Simulation summary

Within LAK, a Sn atom occupying an In lattice site in AuInSb<sub>2</sub> (R3m) (1 in every 7 substituted) is found to have a DOS within ~0.4 eV of E<sub>F</sub> of 0.577 states/eV per atom.
Within r²SCAN, C<sub>2</sub>SiTi (R3m) is found to have a lattice parameter a of 3.183 Å and a c of 16.03 Å.